[HISS] an O vacancy near the interface of Al2O3 on 4H-SiC(0001), 0.5 Å into the amorphous Al2O3 from interface 2, the C face, (000-1), of 4H-SiC against Al2O3, total charge +1, reaction: H in the O vacancy → the vacancy + H on a nearby anion (remark: one path at one site in one model; the reactants have a lower arrangement; not checked against measurements): Ea (forward) = 2.67 eV
[optB88-vdW//rev-vdW-DF2] TiI4 adsorbed on the CH3-precovered Al-terminated Al3Ti(110) surface (7.1 CH3/nm²), supercell area of 1.4 nm² (remark: the layer has a lower arrangement that the search missed; the search may have missed a lower arrangement of the layer; the layer is metastable; a rough estimate, and no saddle; the path's top lies elsewhere): penetration barrier through the adlayer, relative to the gas-phase molecule = 1.30 eV
[r²SCAN with half a core hole] amorphous In-Zn oxide (In:Zn = 1:1), O atom (neighbours Zn at 1.89 Å (which has 4 O), Zn at 1.96 Å (5 O), In at 2.06 Å (5 O)), defect-free, quenched sample 5, 1 eV broadening, energy scale calibrated to ZnO's measured peak (remark: such values missed their lab check; a learned potential made the glass): rising-edge energy at 0.25 Mb in the O K-edge absorption spectrum = 531.05 eV, center of gravity of the O K-edge absorption from 528 to 548 eV = 538.68 eV, O K-edge NEXAFS peak position (1st of 3) = 533.7 eV, photon energy of O K-edge absorption peak 2 of 3 = 536.4 eV, energy position of peak 3 of 3 in the O K-edge absorption spectrum = 542.1 eV
[PBEsol + spin-orbit coupling + Landauer transport] Σ7 (0001) twist grain boundary in hcp Hf (remark: the same calculation in r2SCAN missed its lab check; may include another fault beside the boundary): resistance-area product = 2.63 fΩ m², electron reflection coefficient R (mean) = 60.2 %, areal Landauer conductance = 0.2291 ×10¹⁵ S/m²
[PBEsol] clean (111) surface of aluminum, band of the Al-Cl stretch of Cl bonded to Al and Mo (3 modes per cell) at the reacting site after the step MoOCl4 → MoOCl3* + Cl*, 1.1 nm² surface cell (remark: not checked against measurements; the product may have lower forms): infrared band strength per cell for out-of-plane polarisation = 11 km/mol
[LAK on r²SCAN geometries] a-InZnO (In:Zn = 1:2), O atom (bonded to 2 In and 2 Zn; 3.45 Å from the defect) at interstitial H (charge +1; as a hydroxyl; nearest metals Zn at 2.2 Å, Zn at 2.5 Å, In at 2.6 Å, In at 2.6 Å and In at 2.8 Å) (remark: such values missed their lab check; a learned potential made the glass): ¹⁷O quadrupolar coupling constant C_Q = 2.59 MHz
[HSE06] O vacancy in the near-interface region of SiO2 on polar-face 4H-SiC, 3.5 Å into the amorphous SiO2 from interface 1, the Si face, (0001), of 4H-SiC against SiO2, total charge 0, reaction: Si-Si + NH3 → Si-NH2 + H-Si (remark: one path at one site in one model; the bonds that change differ from those named; more than one step, with one saddle converged; not checked against measurements): saddle-point energy relative to the neutral site and NH3 at infinite separation = 3.36 eV
[DD-r²SCAN] α-Al2O3 (R-3c), tantalum interstitial (Ta_i), lowest-energy structure taken separately for each charge (remark: the same atoms are lower as another defect; a doubtful state; not checked against measurements): Ω_rel for q = +4 with EF at the valence-band maximum = 24.7 Å^3, Ω_rel for q = +4 with EF at the conduction-band minimum = 56.9 Å^3
[rev-vdW-DF2] CH3OH(ads) → CH3O(ads) + H(ads) on Mo(321) at a Cl precoverage of 7.2 nm⁻², supercell area of 1.11 nm² (remark: this method missed its lab check on clean surfaces' barriers; any barrier to entering the layer is left out): transition-state level on the energy profile, with the gas-phase reactant as zero = -0.69 eV
[B3LYP-D4/C-PCM with no outer waters] aqueous [Fe(C2H5O7P2)(H2O)4]⁻ ion, octahedral, quintet, ligand bound by 2 phosphoryl O, protonated at alcohol O and phosphoryl O; ligand, in any protonation state: 1-hydroxyethane-1,1-diphosphonate: bond length r(O-H) at the H bearing the most positive charge = 0.971 Å, ZPE correction = 510.4 kJ/mol, CN_Fe = 6
[HSE06] 4H-SiC (P63mc), Be on Si's site next to P on C's site, in its lowest form at each charge (remark: the spin is unsure; a charge isn't stable at this strain; not checked against measurements): formation energy at +2% (001) biaxial strain relative to the unstrained crystal, charge state +1, Fermi level at the valence band maximum = -178 meV
[rev-vdW-DF2//r²SCAN+rVV10] amorphous Si2N2O terminated with 1.7 NH2, 3.4 OH and 3.4 NH groups per nm², etch step (*N)(*O)2Si(NH2) + HCl(g) → (*N)(*O)2SiCl + NH3(g) (HCl replacing NH2), at the Si atom initially bonded to two O (1.63, 1.64 Å) and two N (1.71, 1.72 Å), 1.71 Å bond cleaved, 1.18 nm² surface cell (remark: r2SCAN+rVV10 missed its lab check on barriers; a higher saddle may lie on the way; its edge-sharing tetrahedra may be unusually reactive; one patch of a glass that a learned potential made; one site of one small amorphous model; the saddle covers only a later part of the step; the saddle covers only part of the step; the surface is metastable, as it has a lower form): energy barrier for the back reaction from the adsorbed product complex = 0.74 eV
[rev-vdW-DF2] SiO2(101) (α-cristobalite, 4.9 single silanols/nm²), band of the antisymmetric Si-O stretch of O bonded to two Si (one mode per cell) at the reacting site before the step O-SiMe3* + ZrCl4 → O-ZrCl3* + SiMe3Cl (earlier: SiMe3(NMe2) binds at O-H and loses NMe2 as HNMe2), 1.6 nm² surface cell (remark: such values missed their lab check in r2SCAN+rVV10): harmonic vibrational wavenumber ν̃ = 1042 cm-1
[r2SCAN] zinc-blende CdTe (F-43m), vacancy of Te next to a vacancy of Te, charge 0 (remark: such values missed their lab check, which had only other elements): initial-state Cd 3d core-level shift ΔEB with respect to the perfect crystal for the atom at 1.4 Å from the defect centre = -0.19 eV, initial-state contribution to the Te 3d XPS binding-energy shift from the pristine crystal, averaged over 2 atoms 3.2 Å from the defect centre = -0.14 eV, initial-state contribution to the Cd 3d XPS binding-energy shift from the pristine crystal, averaged over 2 atoms 3.8 Å from the defect centre = -0.20 eV, initial-state Cd 3d core-level shift ΔEB with respect to the perfect crystal for the atom at 3.9 Å from the defect centre = -0.14 eV, initial-state contribution to the Cd 3d XPS binding-energy shift from the pristine crystal, averaged over 2 atoms 4.4 Å from the defect centre = 0.35 eV, initial-state contribution to the Cd 3d XPS binding-energy shift from the pristine crystal, averaged over 2 atoms 5.1 Å from the defect centre = -0.10 eV
[DD-r²SCAN] monoclinic HfO2, strontium–fluorine complex (Sr_Hf–F_i), lowest-energy structure taken separately for each charge (remark: not checked against measurements): P_min (q = -3, EF at VBM), lowest principal value of the elastic dipole tensor Pij (P > 0 for expansion) = 19.0 eV, intermediate principal value of the elastic dipole tensor (positive = expansive) for charge state -3, Fermi level at the VBM = 22.9 eV, largest principal value of the elastic dipole tensor in charge state -3 with the Fermi level at the VBM (positive for lattice expansion) = 32.4 eV
[r2SCAN] amorphous multicomponent oxide with In, Ga and Zn cations in a mole ratio of 1:3:6, O atom (bonded to 1 Ga and 3 Zn; 3.66 Å from the defect) at an O vacancy (charge 0; the missing O was bonded to 1 In, 1 Ga and 2 Zn; nearest metals In at 1.6 Å, Ga at 1.9 Å, Zn at 2.1 Å, Zn at 2.1 Å and Zn at 3.5 Å) (remark: such values missed their lab check; a learned potential made the glass): ¹⁷O quadrupolar coupling constant C_Q = 2.59 MHz, quadrupolar asymmetry parameter ηQ = 0.24
[r2SCAN] O_i in amorphous InGaZnO4 with a low mass density of 5.53 g/cm³, site whose q = 0 relaxed structure is a peroxide, cation distances 1.96 Å (Zn) and 2.13 Å (In) for one O, 2.18, 2.24 and 2.33 Å (all In) for the other (remark: a learned potential made the glass; not checked against measurements, and a related check on crystals missed; a single hole may be bound too weakly; one site in one model; includes a lasting rearrangement of the glass): effective correlation energy U = -0.47 eV
[HSE06] anatase (TiO2), aluminum–nitrogen complex (Al_Ti–N_O), charge +1, spin 1/2, about Cs symmetry, nucleus: Ti with 6 O at 1.82 to 2.16 Å, 3.13 Å from the atom with the most spin: ⁴⁷Ti hyperfine matrix eigenvalue with the smallest absolute value = 0.98 MHz, principal titanium-47 hyperfine parameter of intermediate magnitude = 1.08 MHz, ⁴⁷Ti principal hyperfine coupling constant (largest in magnitude) = 1.36 MHz, core-polarization contribution to the ⁴⁷Ti isotropic hyperfine coupling = 0.03 MHz
[r2SCAN] MoC (P-6m2), gold-on-molybdenum substitution (Au_Mo): Bader charge on Au = 0.05 e, magnetic moment on the Au atom = 0 μ_B, relaxation volume = 3.3 Å^3, shortest Au-C interatomic distance = 2.33 Å, shortest Au-Mo interatomic distance = 2.80 Å
[r²SCAN ΔSCF on r²SCAN+rVV10 geometries] hydroxylated bixbyite In2O3(111), with 3.4 bridging OH per nm², Cl atom (in Cl5Si2; bonded to Si; accepting an H bond from O) of the adsorbed product of the step O-H* + Si2Cl6 → O-Si(SiCl3)Cl2* + HCl (SiCl3 = trichlorosilyl), coverage 0.56 per nm² (remark: not checked against measurements; the product may have lower forms): Cl 2p3/2 XPS chemical shift referenced to the Cl atom bonded to Si in the free Si2Cl6 molecule = -3.83 eV, Cl 2p3/2 CLS in the initial-state approximation, relative to Cl bonded to Si in isolated Si2Cl6 molecules = -2.53 eV, electronic relaxation part of the chlorine 2p3/2 XPS shift, referenced to Cl attached to Si in Si2Cl6 vapour = -1.30 eV
[r²SCAN molecular dynamics] MoS2, recoiling Mo atom, 2H polytype, bonded to 6 S, 150-atom cell at 0 K, at r2SCAN+rVV10's lattice, kicked along [1 -0.71 -0.29 -0.73], 24° from pointing at a bonded neighbour, on a line that passes 1.0 Å from the S atom 2.2 Å ahead, one trajectory after a recoil of 20.6 eV: potential energy increase ΔU with respect to the ideal lattice after 6.56 fs = 2.32 eV, potential energy increase ΔU with respect to the ideal lattice after 10.36 fs = 5.18 eV, potential energy increase ΔU with respect to the ideal lattice after 14.65 fs = 7.52 eV, potential energy increase ΔU with respect to the ideal lattice after 21.36 fs = 7.19 eV, potential energy increase ΔU with respect to the ideal lattice after 30.19 fs = 8.39 eV, potential energy increase ΔU with respect to the ideal lattice after 45.55 fs = 12.08 eV
[LAK with a full core hole on r²SCAN geometries] amorphous In-Ga-Zn oxide (In:Ga:Zn = 4:2:3), O atom (neighbours Ga at 1.83 Å (which has 4 O), Zn at 1.96 Å (4 O), In at 2.10 Å (5 O)), defect-free, quenched sample 6, 1 eV broadening, energy scale calibrated to ZnO's measured peak (remark: not checked against measurements; a learned potential made the glass): O K-edge XAS peak cross-section (1st of 4 peaks) = 1.14 Mb, oxygen K-edge photoabsorption cross section at peak 2 of 4 = 0.70 Mb, σ_abs at the 3rd of 4 O K-edge peaks = 0.45 Mb, O K-edge XAS peak cross-section (peak 4 of 4) = 0.39 Mb
[ωB97X-D3(BJ)] vapor-phase ligand metathesis of InCl3 with SiH(CH3)3 giving InHCl2 and SiCl(CH3)3: S(products) − S(reactants) at 298 K and 1 bar = 6.9 J/(mol K), ΔZPVE from reactants to products = -3.7 kJ/mol
[optB86b-vdW on r²SCAN geometries] Ru2Al3 (I4/mmm), dissolved Cu, rich limits set by the pure elements or spontaneous vacancies, ignoring other compounds (remark: the same calculation in r2SCAN missed its lab check; this route is in doubt): equilibrium Ea for Ru-vacancy-assisted diffusion from the ground-state site, Ru-rich = 5.84 eV, Q (V_Al mechanism, equilibrium, Ru-rich, from the most stable site) = 2.66 eV, Q (V_Ru mechanism, equilibrium, Al-rich, from the most stable site) = 3.55 eV, equilibrium Ea for Al-vacancy-assisted diffusion from the ground-state site, Al-rich = 5.95 eV